Formula	Space group	System	Theory	Remark	Result
orthorhombic Sn2CSi5	No. 35	pressurized to 2 GPa	PBE0	doubtful: the k-points may have missed a band edge, or a crossing of bands	calculated smallest direct gap 0.423 eV
stannite Cu2CdGeSe4	I-42m	-2.4% biaxial strain in the (001) plane	GGA-PBEsol	doubtful	mean in-plane stress, positive in tension -1.709 GPa
tetragonal BiInH6	No. 123	P4/mmm configuration, 67% heteroatomic pairs	GGA-PBEsol	-	volume 16.0 Å³/atom
Ge2P2Te	-	nanosheet	DFT-LDA	without LO-TO splitting	highest zone-center phonon frequency 375 cm-1
hexagonal WPF	No. 187	-	PET-MAD-S 1.6 (machine-learned potential)	doubtful: it includes the strain energy of another functional's geometry	formation energy -0.51 eV/atom
cubic TaNiSi	No. 216	-	GGA-PBE	-	elastic constant C44 74.28 GPa; Poisson's ratio (Hill average) 0.331; longitudinal speed of sound in a polycrystal 5.373 km/s; transverse speed of sound in a polycrystal 2.703 km/s; elastic Debye temperature 364.5 K
orthorhombic Hf3VCN3	No. 38	-	GGA-PBEsol	-	density of states within about 0.2 eV of the Fermi level 0.387 states/eV per atom; spin polarisation near the Fermi level 9.97 %; largest spin moment on one atom 0.686 μB
MgSnO2	P4mm	-	DFT-LDA	-	volume 16.6 Å³/atom